Relaxed structures from a DFT study of these cases:
- a 2-atom Au cluster on bare RuO2(110)
- a single Au adatom on bare RuO2(110)
- a 3-atom Au cluster on bare RuO2(110)
- a 4-atom Au cluster on bare RuO2(110)
- a 5-atom Au cluster on bare RuO2(110)
- a 6-atom Au cluster on bare RuO2(110)

They can include metastable forms and reference structures, such as a clean host or a free molecule. Learned potentials proposed many of the starting structures, and made any amorphous part.

A slab (AuO72Ru36, net moment 2.6 μB), relaxed in PBEsol with the first 36 atoms held:
109
Lattice="11.253 0 0 -4.1649 10.4539 0 0 0 27.3" pbc="T T F"
O 0 0 2
O 8.684 1.742 2
O 6.114 3.484 2
O 3.544 5.227 2
O 0.975 6.969 2
O -1.595 8.711 2
O 2.367 0.725 3.229
Ru 4.342 0.871 3.229
Ru 9.968 0.871 3.229
O 6.316 1.017 3.229
O -0.202 2.467 3.229
Ru 1.772 2.613 3.229
Ru 7.399 2.613 3.229
O 3.747 2.759 3.229
O 8.481 4.21 3.229
Ru -0.797 4.356 3.229
Ru 4.829 4.356 3.229
O 1.177 4.502 3.229
O 5.912 5.952 3.229
Ru 2.259 6.098 3.229
Ru 7.886 6.098 3.229
O -1.393 6.244 3.229
O 3.342 7.694 3.229
Ru -0.31 7.84 3.229
Ru 5.316 7.84 3.229
O 7.291 7.986 3.229
O 0.772 9.437 3.229
Ru -2.88 9.582 3.229
Ru 2.747 9.582 3.229
O 4.721 9.728 3.229
O 0 0 4.457
O 8.684 1.742 4.457
O 6.114 3.484 4.457
O 3.544 5.227 4.457
O 0.975 6.969 4.457
O -1.595 8.711 4.457
O 4.346 0.878 5.11
O 1.778 2.622 5.111
O -0.793 4.362 5.11
O 7.89 6.108 5.109
O 5.321 7.847 5.11
O 2.754 9.59 5.109
Ru 5.631 0.004 6.314
Ru 3.053 1.752 6.321
Ru 0.498 3.484 6.321
Ru -2.08 5.233 6.314
Ru 6.605 6.976 6.317
Ru 4.036 8.718 6.317
Ru 0.004 0.006 6.405
O 1.971 0.141 6.368
O 6.718 1.614 6.382
Ru 8.688 1.749 6.395
O -0.597 1.883 6.368
O 4.149 3.352 6.381
Ru 6.117 3.494 6.401
O 8.084 3.629 6.363
O 1.579 5.095 6.381
Ru 3.549 5.233 6.386
O 5.517 5.372 6.363
O -0.986 6.837 6.382
Ru 0.983 6.976 6.401
O 2.949 7.113 6.364
O 7.694 8.582 6.38
Ru -1.59 8.718 6.395
O 0.38 8.853 6.363
O 5.125 10.324 6.38
O 4.341 0.868 7.522
O -0.8 4.354 7.522
O 7.885 6.1 7.536
O 5.322 7.848 7.537
O 2.749 9.582 7.536
O 1.754 2.586 7.551
O 0.015 0.022 8.326
O 8.702 1.764 8.317
O 6.148 3.515 8.325
O 3.557 5.245 8.308
O 0.99 7.012 8.325
O -1.582 8.737 8.317
Ru 4.356 0.881 9.383
Ru -0.793 4.372 9.383
Ru 7.883 6.113 9.402
Ru 5.332 7.863 9.398
Ru 2.761 9.585 9.402
O 6.313 0.997 9.53
Ru 1.787 2.636 9.476
O 3.759 2.746 9.478
O 1.16 4.509 9.478
O -1.41 6.233 9.53
O 7.289 7.979 9.55
O 4.716 9.725 9.55
O 2.409 0.769 9.588
Ru 9.971 0.906 9.622
O -0.176 2.522 9.588
Ru 7.411 2.619 9.611
O 8.503 4.249 9.561
Ru 4.806 4.37 9.6
O 5.917 6.003 9.587
Ru 2.282 6.082 9.6
O 3.388 7.718 9.586
Ru -0.309 7.854 9.611
O 0.801 9.472 9.561
Ru -2.848 9.598 9.622
O 6.102 3.491 10.644
O 0.985 6.96 10.644
O 0.02 0.029 10.659
O 8.677 1.747 10.736
O -1.588 8.706 10.736
O 3.468 5.114 10.873
Au 2.38 3.51 11.877

A slab (AuO72Ru36, net moment 4.6 μB), relaxed in PBEsol with the first 36 atoms held:
109
Lattice="11.253 0 0 -4.1649 10.4539 0 0 0 27.3" pbc="T T F"
O 0 0 2
O 8.684 1.742 2
O 6.114 3.484 2
O 3.544 5.227 2
O 0.975 6.969 2
O -1.595 8.711 2
O 2.367 0.725 3.229
Ru 4.342 0.871 3.229
Ru 9.968 0.871 3.229
O 6.316 1.017 3.229
O -0.202 2.467 3.229
Ru 1.772 2.613 3.229
Ru 7.399 2.613 3.229
O 3.747 2.759 3.229
O 8.481 4.21 3.229
Ru -0.797 4.356 3.229
Ru 4.829 4.356 3.229
O 1.177 4.502 3.229
O 5.912 5.952 3.229
Ru 2.259 6.098 3.229
Ru 7.886 6.098 3.229
O -1.393 6.244 3.229
O 3.342 7.694 3.229
Ru -0.31 7.84 3.229
Ru 5.316 7.84 3.229
O 7.291 7.986 3.229
O 0.772 9.437 3.229
Ru -2.88 9.582 3.229
Ru 2.747 9.582 3.229
O 4.721 9.728 3.229
O 0 0 4.457
O 8.684 1.742 4.457
O 6.114 3.484 4.457
O 3.544 5.227 4.457
O 0.975 6.969 4.457
O -1.595 8.711 4.457
O 4.347 0.878 5.11
O 1.779 2.623 5.111
O -0.793 4.362 5.11
O 7.891 6.108 5.109
O 5.322 7.848 5.11
O 2.754 9.591 5.109
Ru 5.632 0.005 6.313
Ru 3.053 1.752 6.319
Ru 0.498 3.485 6.32
Ru -2.079 5.233 6.313
Ru 6.606 6.977 6.316
Ru 4.037 8.719 6.316
Ru 0.005 0.006 6.406
O 1.971 0.141 6.368
O 6.717 1.615 6.384
Ru 8.688 1.751 6.396
O -0.598 1.883 6.368
O 4.149 3.353 6.38
Ru 6.117 3.495 6.403
O 8.084 3.63 6.364
O 1.58 5.095 6.38
Ru 3.549 5.233 6.385
O 5.517 5.372 6.362
O -0.985 6.837 6.384
Ru 0.984 6.976 6.403
O 2.95 7.113 6.363
O 7.696 8.582 6.381
Ru -1.588 8.718 6.396
O 0.381 8.853 6.364
O 5.125 10.325 6.381
O 4.342 0.868 7.52
O 1.754 2.587 7.548
O -0.8 4.354 7.521
O 7.885 6.101 7.534
O 5.322 7.848 7.535
O 2.75 9.583 7.534
O 0.015 0.021 8.326
O 8.7 1.766 8.319
O 6.147 3.516 8.326
O 3.556 5.245 8.303
O 0.992 7.011 8.326
O -1.579 8.736 8.319
Ru 4.355 0.88 9.382
Ru -0.794 4.371 9.382
Ru 7.882 6.111 9.401
Ru 5.332 7.863 9.397
Ru 2.76 9.584 9.401
O 6.312 0.995 9.532
Ru 1.787 2.635 9.473
O 3.759 2.746 9.478
O 1.16 4.508 9.478
O -1.412 6.232 9.532
O 7.289 7.979 9.549
O 4.715 9.724 9.549
O 2.408 0.769 9.587
Ru 9.971 0.905 9.621
O -0.177 2.521 9.587
Ru 7.407 2.62 9.613
O 8.502 4.247 9.56
Ru 4.801 4.372 9.599
O 5.915 6.004 9.585
Ru 2.286 6.078 9.599
O 3.389 7.717 9.585
Ru -0.307 7.851 9.613
O 0.8 9.47 9.56
Ru -2.849 9.597 9.621
O 6.1 3.495 10.639
O 0.99 6.96 10.639
O 0.023 0.033 10.656
O 8.675 1.747 10.729
O -1.587 8.705 10.729
O 3.468 5.115 10.879
Au 2.378 3.507 11.878

A slab (AuO72Ru36, net moment 6 μB), relaxed in PBEsol with the first 36 atoms held:
109
Lattice="11.253 0 0 -4.1649 10.4539 0 0 0 27.3" pbc="T T F"
O 0 0 2
O 8.684 1.742 2
O 6.114 3.484 2
O 3.544 5.227 2
O 0.975 6.969 2
O -1.595 8.711 2
O 2.367 0.725 3.229
Ru 4.342 0.871 3.229
Ru 9.968 0.871 3.229
O 6.316 1.017 3.229
O -0.202 2.467 3.229
Ru 1.772 2.613 3.229
Ru 7.399 2.613 3.229
O 3.747 2.759 3.229
O 8.481 4.21 3.229
Ru -0.797 4.356 3.229
Ru 4.829 4.356 3.229
O 1.177 4.502 3.229
O 5.912 5.952 3.229
Ru 2.259 6.098 3.229
Ru 7.886 6.098 3.229
O -1.393 6.244 3.229
O 3.342 7.694 3.229
Ru -0.31 7.84 3.229
Ru 5.316 7.84 3.229
O 7.291 7.986 3.229
O 0.772 9.437 3.229
Ru -2.88 9.582 3.229
Ru 2.747 9.582 3.229
O 4.721 9.728 3.229
O 0 0 4.457
O 8.684 1.742 4.457
O 6.114 3.484 4.457
O 3.544 5.227 4.457
O 0.975 6.969 4.457
O -1.595 8.711 4.457
O 4.341 0.872 5.111
O 1.772 2.613 5.11
O -0.796 4.355 5.111
O 7.885 6.098 5.108
O 5.316 7.84 5.109
O 2.748 9.582 5.108
Ru 5.627 0 6.311
Ru 3.045 1.75 6.322
Ru 0.5 3.476 6.322
Ru -2.082 5.227 6.311
Ru 6.601 6.969 6.314
Ru 4.031 8.711 6.314
O 1.967 0.137 6.374
O 6.716 1.606 6.37
Ru 8.684 1.742 6.399
O -0.6 1.877 6.375
O 4.145 3.349 6.374
Ru 6.113 3.484 6.399
O 8.081 3.621 6.37
O 1.578 5.089 6.375
Ru 3.545 5.228 6.399
O 5.512 5.362 6.372
O -0.994 6.833 6.37
Ru 0.975 6.968 6.399
O 2.942 7.105 6.372
O 7.691 8.575 6.372
Ru -1.595 8.712 6.399
O 0.373 8.847 6.37
O 5.12 10.318 6.372
Ru -4.165 10.453 6.399
O 4.34 0.872 7.52
O -0.796 4.354 7.52
O 7.885 6.098 7.532
O 5.316 7.84 7.531
O 2.747 9.582 7.532
O 1.773 2.614 7.555
O 8.682 1.743 8.318
O 6.115 3.483 8.318
O 3.546 5.229 8.319
O 0.973 6.97 8.318
O -1.593 8.71 8.318
O 7.087 10.451 8.319
Ru 4.339 0.873 9.382
Ru -0.795 4.353 9.382
Ru 7.885 6.098 9.396
Ru 5.316 7.84 9.392
Ru 2.747 9.582 9.396
O 2.392 0.744 9.543
O 6.297 0.992 9.542
O -0.194 2.497 9.543
Ru 1.772 2.613 9.523
O 3.738 2.729 9.544
O 8.5 4.234 9.542
O 1.152 4.482 9.544
O -1.409 6.217 9.543
O 0.788 9.463 9.542
Ru 9.974 0.88 9.612
Ru 7.399 2.613 9.617
Ru 4.824 4.346 9.612
O 5.926 5.979 9.555
Ru 2.253 6.089 9.612
O 3.362 7.717 9.555
Ru -0.31 7.84 9.617
O 7.271 7.963 9.555
Ru -2.873 9.591 9.612
O 4.707 9.701 9.555
O 0.017 0.024 10.689
O 8.677 1.734 10.691
O 6.12 3.493 10.691
O 3.528 5.202 10.689
O 0.98 6.978 10.691
O -1.6 8.702 10.691
Au 1.771 2.61 12.022

A slab (AuO72Ru36, net moment 9.1 μB), relaxed in r2SCAN+rVV10 with the first 36 atoms held:
109
Lattice="11.253 0 0 -4.1649 10.4539 0 0 0 27.3" pbc="T T F"
O 0 0 2
O 8.684 1.742 2
O 6.114 3.484 2
O 3.544 5.227 2
O 0.975 6.969 2
O -1.595 8.711 2
O 2.367 0.725 3.229
Ru 4.342 0.871 3.229
Ru 9.968 0.871 3.229
O 6.316 1.017 3.229
O -0.202 2.467 3.229
Ru 1.772 2.613 3.229
Ru 7.399 2.613 3.229
O 3.747 2.759 3.229
O 8.481 4.21 3.229
Ru -0.797 4.356 3.229
Ru 4.829 4.356 3.229
O 1.177 4.502 3.229
O 5.912 5.952 3.229
Ru 2.259 6.098 3.229
Ru 7.886 6.098 3.229
O -1.393 6.244 3.229
O 3.342 7.694 3.229
Ru -0.31 7.84 3.229
Ru 5.316 7.84 3.229
O 7.291 7.986 3.229
O 0.772 9.437 3.229
Ru -2.88 9.582 3.229
Ru 2.747 9.582 3.229
O 4.721 9.728 3.229
O 0 0 4.457
O 8.684 1.742 4.457
O 6.114 3.484 4.457
O 3.544 5.227 4.457
O 0.975 6.969 4.457
O -1.595 8.711 4.457
O 4.348 0.88 5.102
O 1.78 2.624 5.102
O -0.791 4.364 5.102
O 7.888 6.106 5.101
O 5.32 7.846 5.101
O 2.754 9.588 5.101
Ru 5.631 0.004 6.323
Ru 3.055 1.753 6.332
Ru 0.499 3.486 6.332
Ru -2.08 5.232 6.323
Ru 6.604 6.974 6.327
Ru 4.036 8.716 6.327
Ru 0.005 0.007 6.42
O 1.977 0.152 6.368
O 6.715 1.602 6.39
Ru 8.691 1.748 6.417
O -0.59 1.893 6.368
O 4.144 3.345 6.395
Ru 6.121 3.491 6.415
O 8.094 3.635 6.369
O 1.574 5.087 6.395
Ru 3.55 5.235 6.42
O 5.524 5.379 6.375
O -0.997 6.831 6.39
Ru 0.979 6.978 6.415
O 2.953 7.122 6.375
O 7.686 8.572 6.386
Ru -1.592 8.72 6.416
O 0.381 8.864 6.369
O 5.119 10.312 6.386
O 4.34 0.863 7.555
O 1.754 2.587 7.581
O -0.804 4.351 7.555
O 7.884 6.099 7.569
O 5.317 7.842 7.572
O 2.749 9.581 7.569
O 0.018 0.027 8.346
O 8.71 1.763 8.342
O 6.15 3.516 8.342
O 3.564 5.255 8.345
O 0.99 7.014 8.342
O -1.585 8.743 8.342
Ru 4.361 0.878 9.404
Ru -0.798 4.376 9.404
Ru 7.883 6.115 9.422
Ru 5.327 7.855 9.423
Ru 2.764 9.587 9.422
Ru 1.792 2.642 9.492
O 3.778 2.747 9.508
O 1.154 4.526 9.508
O 2.404 0.767 9.648
O 6.323 1.002 9.585
O -0.176 2.517 9.648
O 8.499 4.245 9.632
Ru 4.843 4.346 9.625
Ru 2.246 6.107 9.625
O -1.408 6.245 9.585
O 7.285 7.989 9.614
O 0.799 9.466 9.632
O 4.726 9.725 9.614
Ru 9.989 0.896 9.673
Ru 7.419 2.618 9.661
O 5.918 5.986 9.656
O 3.371 7.713 9.656
Ru -0.313 7.861 9.661
Ru -2.864 9.611 9.674
O 0.018 0.025 10.793
O 8.696 1.739 10.787
O 6.112 3.463 10.754
O 3.466 5.111 10.815
O 0.956 6.96 10.754
O -1.602 8.722 10.787
Au 2.404 3.546 11.905

A slab (AuO72Ru36, net moment 6.1 μB), relaxed in RPBE with the first 36 atoms held:
109
Lattice="11.253 0 0 -4.1649 10.4539 0 0 0 27.3" pbc="T T F"
O 0 0 2
O 8.684 1.742 2
O 6.114 3.484 2
O 3.544 5.227 2
O 0.975 6.969 2
O -1.595 8.711 2
O 2.367 0.725 3.229
Ru 4.342 0.871 3.229
Ru 9.968 0.871 3.229
O 6.316 1.017 3.229
O -0.202 2.467 3.229
Ru 1.772 2.613 3.229
Ru 7.399 2.613 3.229
O 3.747 2.759 3.229
O 8.481 4.21 3.229
Ru -0.797 4.356 3.229
Ru 4.829 4.356 3.229
O 1.177 4.502 3.229
O 5.912 5.952 3.229
Ru 2.259 6.098 3.229
Ru 7.886 6.098 3.229
O -1.393 6.244 3.229
O 3.342 7.694 3.229
Ru -0.31 7.84 3.229
Ru 5.316 7.84 3.229
O 7.291 7.986 3.229
O 0.772 9.437 3.229
Ru -2.88 9.582 3.229
Ru 2.747 9.582 3.229
O 4.721 9.728 3.229
O 0 0 4.457
O 8.684 1.742 4.457
O 6.114 3.484 4.457
O 3.544 5.227 4.457
O 0.975 6.969 4.457
O -1.595 8.711 4.457
O 4.345 0.875 5.149
O 1.776 2.619 5.148
O -0.794 4.36 5.149
O 7.893 6.107 5.146
O 5.322 7.849 5.145
O 2.753 9.592 5.146
Ru 5.63 0.003 6.39
O 1.974 0.143 6.44
Ru 3.051 1.751 6.398
O -0.597 1.886 6.44
O 4.146 3.346 6.443
Ru 0.498 3.482 6.398
O 8.084 3.63 6.438
O 1.575 5.09 6.443
Ru -2.08 5.231 6.39
Ru 3.548 5.232 6.448
O 5.521 5.374 6.425
Ru 6.606 6.975 6.389
O 2.95 7.118 6.425
Ru 4.035 8.718 6.389
O 0.381 8.853 6.438
Ru 0.004 0.005 6.483
O 6.715 1.611 6.456
Ru 8.686 1.749 6.479
Ru 6.114 3.494 6.483
O -0.988 6.834 6.456
Ru 0.984 6.973 6.483
O 7.693 8.576 6.452
Ru -1.59 8.716 6.478
O 5.121 10.321 6.452
O 4.339 0.867 7.645
O -0.799 4.351 7.645
O 1.755 2.587 7.674
O 7.882 6.099 7.658
O 5.32 7.846 7.656
O 2.749 9.579 7.658
O 0.013 0.019 8.448
O 8.693 1.767 8.446
O 6.135 3.518 8.447
O 3.557 5.245 8.402
O 0.998 7.001 8.447
O -1.575 8.729 8.446
Ru 4.351 0.878 9.538
Ru -0.794 4.367 9.538
Ru 5.332 7.862 9.543
Ru 1.784 2.631 9.638
Ru 7.878 6.112 9.555
Ru 2.763 9.58 9.555
O 6.309 0.997 9.698
O 3.75 2.75 9.655
O 8.495 4.247 9.736
O 1.167 4.501 9.655
O -1.408 6.229 9.698
O 7.289 7.983 9.725
O 0.803 9.463 9.736
O 4.719 9.725 9.726
O 2.402 0.76 9.768
Ru 9.98 0.895 9.806
O -0.182 2.512 9.768
Ru 7.386 2.631 9.776
Ru 4.761 4.391 9.784
Ru 2.318 6.048 9.784
O 5.906 6.005 9.773
O 3.394 7.709 9.773
Ru -0.289 7.835 9.776
Ru -2.862 9.602 9.806
O 0.013 0.018 10.93
O 8.672 1.747 10.908
O 6.075 3.505 10.851
O 1.008 6.94 10.851
O -1.586 8.702 10.908
O 3.475 5.125 11.138
Au 2.31 3.406 12.189

A slab (Au2O72Ru36, net moment 2.4 μB), relaxed in PBEsol with the first 36 atoms held:
110
Lattice="11.253 0 0 -4.1649 10.4539 0 0 0 27.3" pbc="T T F"
O 0 0 2
O 8.684 1.742 2
O 6.114 3.484 2
O 3.544 5.227 2
O 0.975 6.969 2
O -1.595 8.711 2
O 2.367 0.725 3.229
Ru 4.342 0.871 3.229
Ru 9.968 0.871 3.229
O 6.316 1.017 3.229
O -0.202 2.467 3.229
Ru 1.772 2.613 3.229
Ru 7.399 2.613 3.229
O 3.747 2.759 3.229
O 8.481 4.21 3.229
Ru -0.797 4.356 3.229
Ru 4.829 4.356 3.229
O 1.177 4.502 3.229
O 5.912 5.952 3.229
Ru 2.259 6.098 3.229
Ru 7.886 6.098 3.229
O -1.393 6.244 3.229
O 3.342 7.694 3.229
Ru -0.31 7.84 3.229
Ru 5.316 7.84 3.229
O 7.291 7.986 3.229
O 0.772 9.437 3.229
Ru -2.88 9.582 3.229
Ru 2.747 9.582 3.229
O 4.721 9.728 3.229
O 0 0 4.457
O 8.684 1.742 4.457
O 6.114 3.484 4.457
O 3.544 5.227 4.457
O 0.975 6.969 4.457
O -1.595 8.711 4.457
O 4.342 0.871 5.116
O 1.774 2.612 5.112
O -0.799 4.357 5.107
O 7.886 6.098 5.109
O 5.318 7.839 5.108
O 2.745 9.583 5.112
Ru 5.617 0.006 6.328
Ru 3.067 1.736 6.328
Ru 0.484 3.487 6.31
Ru -2.082 5.227 6.315
Ru 6.601 6.969 6.315
Ru 4.035 8.709 6.31
Ru 0.002 -0.001 6.399
O 1.971 0.136 6.376
O 6.713 1.606 6.376
Ru 8.682 1.743 6.399
O -0.602 1.878 6.375
O 4.147 3.345 6.376
Ru 6.114 3.485 6.392
O 8.083 3.622 6.37
O 1.577 5.091 6.375
Ru 3.545 5.226 6.399
O 5.513 5.364 6.37
O -0.994 6.832 6.37
Ru 0.974 6.97 6.399
O 2.942 7.105 6.375
O 7.689 8.574 6.371
Ru -1.595 8.711 6.392
O 0.371 8.85 6.376
O 5.121 10.318 6.375
O 1.768 2.616 7.511
O -0.801 4.358 7.536
O 7.886 6.098 7.531
O 5.319 7.838 7.536
O 2.751 9.58 7.511
O 4.342 0.871 7.582
O 8.693 1.744 8.326
O 6.118 3.491 8.312
O 3.543 5.236 8.326
O 0.976 6.959 8.326
O -1.599 8.705 8.312
O 7.079 10.451 8.326
Ru 1.769 2.616 9.366
Ru -0.807 4.362 9.403
Ru 7.886 6.098 9.389
Ru 5.326 7.833 9.403
Ru 2.75 9.58 9.365
O 2.358 0.758 9.499
Ru 4.342 0.871 9.516
O 6.325 0.984 9.499
O -0.186 2.5 9.545
O 3.713 2.755 9.499
O 1.153 4.474 9.544
O 3.366 7.721 9.545
O 0.806 9.44 9.499
O 4.705 9.696 9.545
Ru 9.968 0.871 9.609
Ru 7.381 2.619 9.599
O 8.484 4.235 9.562
Ru 4.841 4.341 9.599
O 5.934 5.964 9.561
Ru 2.259 6.098 9.609
O -1.415 6.232 9.561
Ru -0.322 7.854 9.599
O 7.288 7.961 9.562
Ru -2.862 9.577 9.599
O 8.683 1.751 10.663
O 3.553 5.229 10.662
O 0.966 6.966 10.663
O 7.089 10.445 10.663
O 6.066 3.413 10.852
O -1.547 8.783 10.851
Au 5.044 1.907 11.959
Au -0.525 10.289 11.958

A slab (Au2O72Ru36, net moment 3.5 μB), relaxed in PBEsol with the first 36 atoms held:
110
Lattice="11.253 0 0 -4.1649 10.4539 0 0 0 27.3" pbc="T T F"
O 0 0 2
O 8.684 1.742 2
O 6.114 3.484 2
O 3.544 5.227 2
O 0.975 6.969 2
O -1.595 8.711 2
O 2.367 0.725 3.229
Ru 4.342 0.871 3.229
Ru 9.968 0.871 3.229
O 6.316 1.017 3.229
O -0.202 2.467 3.229
Ru 1.772 2.613 3.229
Ru 7.399 2.613 3.229
O 3.747 2.759 3.229
O 8.481 4.21 3.229
Ru -0.797 4.356 3.229
Ru 4.829 4.356 3.229
O 1.177 4.502 3.229
O 5.912 5.952 3.229
Ru 2.259 6.098 3.229
Ru 7.886 6.098 3.229
O -1.393 6.244 3.229
O 3.342 7.694 3.229
Ru -0.31 7.84 3.229
Ru 5.316 7.84 3.229
O 7.291 7.986 3.229
O 0.772 9.437 3.229
Ru -2.88 9.582 3.229
Ru 2.747 9.582 3.229
O 4.721 9.728 3.229
O 0 0 4.457
O 8.684 1.742 4.457
O 6.114 3.484 4.457
O 3.544 5.227 4.457
O 0.975 6.969 4.457
O -1.595 8.711 4.457
O 4.341 0.872 5.112
O 1.772 2.613 5.116
O -0.796 4.355 5.112
O 7.886 6.098 5.108
O 5.316 7.84 5.108
O 2.747 9.582 5.107
Ru 3.048 1.748 6.328
Ru 0.496 3.478 6.328
Ru 9.168 5.228 6.311
Ru 6.602 6.968 6.314
Ru 4.03 8.712 6.314
Ru 1.464 10.452 6.311
Ru 0 -0.001 6.389
O 1.968 0.139 6.374
O 6.716 1.606 6.376
Ru 8.685 1.742 6.402
O -0.599 1.879 6.374
O 4.144 3.347 6.374
Ru 6.112 3.485 6.402
O 8.081 3.62 6.376
O 1.576 5.088 6.374
Ru 3.544 5.227 6.389
O 5.515 5.363 6.368
O -0.993 6.834 6.376
Ru 0.976 6.967 6.402
O 2.942 7.108 6.369
O 7.691 8.572 6.369
Ru -1.596 8.713 6.402
O 0.373 8.846 6.376
O 5.118 10.317 6.369
O 4.345 0.869 7.513
O -0.801 4.358 7.513
O 7.883 6.1 7.536
O 5.316 7.84 7.528
O 2.75 9.58 7.536
O 1.772 2.613 7.583
O 8.671 1.741 8.328
O 6.126 3.485 8.328
O 3.549 5.233 8.304
O 0.971 6.98 8.328
O -1.591 8.7 8.328
O 7.084 10.447 8.304
Ru 4.343 0.87 9.369
Ru -0.799 4.356 9.369
Ru 7.874 6.105 9.406
Ru 5.316 7.84 9.384
Ru 2.758 9.574 9.406
O 2.398 0.729 9.501
O 6.298 0.982 9.544
O -0.21 2.497 9.501
Ru 1.772 2.613 9.521
O 3.754 2.729 9.501
O 8.499 4.243 9.544
O 1.146 4.497 9.501
O -1.418 6.214 9.544
O 0.797 9.465 9.544
Ru 10 0.855 9.606
Ru 7.399 2.613 9.604
Ru 4.796 4.371 9.606
O 5.912 5.978 9.56
Ru 2.286 6.073 9.607
O 3.366 7.704 9.56
Ru -0.31 7.84 9.604
O 7.266 7.975 9.56
Ru -2.907 9.606 9.606
O 4.72 9.702 9.56
O 8.69 1.727 10.654
O 6.107 3.499 10.654
O 0.991 6.968 10.654
O -1.611 8.711 10.654
O 0.041 0.06 10.893
O 3.503 5.165 10.893
Au 1.07 1.578 11.963
Au 2.473 3.647 11.964

A slab (Au2O72Ru36, net moment 3.6 μB), relaxed in PBEsol with the first 36 atoms held:
110
Lattice="11.253 0 0 -4.1649 10.4539 0 0 0 27.3" pbc="T T F"
O 0 0 2
O 8.684 1.742 2
O 6.114 3.484 2
O 3.544 5.227 2
O 0.975 6.969 2
O -1.595 8.711 2
O 2.367 0.725 3.229
Ru 4.342 0.871 3.229
Ru 9.968 0.871 3.229
O 6.316 1.017 3.229
O -0.202 2.467 3.229
Ru 1.772 2.613 3.229
Ru 7.399 2.613 3.229
O 3.747 2.759 3.229
O 8.481 4.21 3.229
Ru -0.797 4.356 3.229
Ru 4.829 4.356 3.229
O 1.177 4.502 3.229
O 5.912 5.952 3.229
Ru 2.259 6.098 3.229
Ru 7.886 6.098 3.229
O -1.393 6.244 3.229
O 3.342 7.694 3.229
Ru -0.31 7.84 3.229
Ru 5.316 7.84 3.229
O 7.291 7.986 3.229
O 0.772 9.437 3.229
Ru -2.88 9.582 3.229
Ru 2.747 9.582 3.229
O 4.721 9.728 3.229
O 0 0 4.457
O 8.684 1.742 4.457
O 6.114 3.484 4.457
O 3.544 5.227 4.457
O 0.975 6.969 4.457
O -1.595 8.711 4.457
O 4.345 0.868 5.112
O 1.771 2.611 5.109
O -0.799 4.353 5.109
O 7.884 6.095 5.109
O 5.315 7.839 5.109
O 2.743 9.584 5.112
Ru 3.061 1.74 6.317
Ru 0.487 3.482 6.312
Ru 9.168 5.224 6.316
Ru 6.598 6.968 6.312
Ru 4.029 8.714 6.317
Ru 1.46 10.45 6.322
O 1.969 0.134 6.375
O 6.714 1.603 6.376
Ru 8.683 1.739 6.4
O -0.602 1.877 6.372
O 4.145 3.347 6.37
Ru 6.11 3.483 6.399
O 8.079 3.616 6.379
O 1.575 5.087 6.367
Ru 3.543 5.226 6.398
O 5.51 5.362 6.371
O -0.995 6.83 6.372
Ru 0.974 6.965 6.399
O 2.941 7.105 6.375
O 7.687 8.572 6.367
Ru -1.599 8.709 6.4
O 0.369 8.843 6.381
O 5.12 10.316 6.37
Ru -4.165 10.452 6.398
O 4.334 0.876 7.542
O 1.774 2.609 7.53
O -0.799 4.353 7.529
O 7.884 6.096 7.529
O 5.311 7.84 7.53
O 2.755 9.578 7.541
O 8.685 1.738 8.321
O 6.111 3.483 8.32
O 3.537 5.213 8.318
O 0.967 6.948 8.319
O -1.615 8.698 8.319
O 7.079 10.442 8.318
Ru 4.313 0.845 9.427
Ru 1.764 2.6 9.396
Ru -0.792 4.35 9.395
Ru 7.878 6.101 9.395
Ru 5.306 7.828 9.396
Ru 2.733 9.548 9.424
O -0.192 2.481 9.548
O 8.507 4.249 9.521
O 5.919 5.966 9.544
O -1.416 6.211 9.548
O 3.349 7.703 9.545
O 0.768 9.429 9.455
O 2.373 0.737 9.55
Ru 9.964 0.853 9.623
O 6.309 1.007 9.585
O 3.715 2.719 9.568
Ru 7.428 2.661 9.589
Ru 4.813 4.344 9.619
O 1.16 4.464 9.554
Ru 2.259 6.083 9.619
Ru -0.315 7.829 9.594
O 7.261 7.956 9.558
Ru -2.894 9.578 9.622
O 4.694 9.684 9.571
O 8.691 1.754 10.684
O 6.118 3.497 10.69
O 3.537 5.214 10.716
O 0.969 6.96 10.681
O -1.6 8.704 10.675
O 7.079 10.443 10.718
Au 5.981 0.567 11.672
Au 1.327 10.324 13.977
